Simulation summary

Task: estimate the r2SCAN result for Bi1 Li4 S8 Tb3 (space group R-3m).
Answer: enthalpy of formation -1.80 eV per atom

Task: estimate the r2SCAN+rVV10 result for C10H12N8S2Zn (space group C2/c).
Answer: mean Zn Bader volume 11.6 Å³, mean C Bader volume 9.0 Å³, mean N Bader volume 15.3 Å³, mean H Bader volume 6.4 Å³ and mean S Bader volume 33.6 Å³